DFT results

ordered Hf₀.₅Zr₀.₅O₂ [Pc, #7], complex formed by an oxygen vacancy and a magnesium substitutional on hafnium, on the O site with 2 Hf + 1 Zr neighbours at a mean 2.11 Å, net spin 1 μB at charge +1 and 0 μB at charge 0
functional: HSE06
remark: one charge is never the lowest (negative U); such barriers missed their lab check, and real ones can be far lower
classical capture barrier from the configuration-coordinate curves (electron capture at charge +1): 2.38 eV